With scattering in proportion to the density of states in r²SCAN with spin-orbit coupling, we obtain for Ca3SbN [Pm-3m] (temperature: 300, doping: 20) a Seebeck coefficient with 10²⁰ electrons per cm³ at 300 K, with scattering in proportion to the density of states of -39 μV/K and a Seebeck coefficient with 10²⁰ holes per cm³ at 300 K, with scattering in proportion to the density of states of 18 μV/K.